{"formula": "O vacancy with added F near the amorphous HfO2/amorphous InGaZn4O7 interface", "case": "2.7 Å into the a-InGaZn4O7 from interface 1", "xc": "DFT-r2SCAN", "remark": "one site in one model; shallow levels aren't counted", "most stable charge state over the full EF range of the a-InGaZn4O7 bandgap [e]": 1}
{"formula": "indium on the aluminum site near the interface of a-Al2O3 on a-InGaZn4O7", "case": "5.3 Å from interface 1 in a-Al2O3, coordinated by 4 O", "xc": "TASK", "remark": "one site in one model; shallow levels aren't counted", "most stable charge state over the full EF range of the a-InGaZn4O7 bandgap [e]": 0.00}